Computed values

crystal & system & functional & remark & segregation energy from a substitutional site in bulk MoSi2 (negative if bound) [eV] \\
\hline
Ru substituting for Si at the coincidence interface of tetragonal MoSi2(110) with Si-terminated 3C-SiC(111) & substituting on the most open Si site, one solute atom per 0.71 nm², matched at 4:9 surface cells, rotated by 0.1°, SiC strained by -2% and -2.3% & DFT-r2SCAN & not checked against measurements; an idealized interface, with no sites tried inside the SiC; may not be fully relaxed & -2.58 \\
MoSi$_2$ (C11b), (114)[1$\bar{1}$0] symmetric tilt GB, P on Si site & substituting on the most open Si site, one solute atom per 0.81 nm² & DFT-r2SCAN & not checked against measurements & -0.31 \\
Sb substituting for Si at the coincidence interface of tetragonal MoSi$_2$(110) with O-terminated α-quartz SiO$_2$(0001) & substituting on the most compressed Si site, one solute atom per 1.59 nm², matched at 9:7 surface cells, rotated by 19°, SiO2 strained by 4.4% and 4% & DFT-r2SCAN & not checked against measurements; an idealized interface, with no sites tried inside the SiO2; the partner has distorted & 0.07 \\